DFT results

Cd5HgO6 (C2/m); DFT (r2SCAN); volume 13.3 Å³ per atom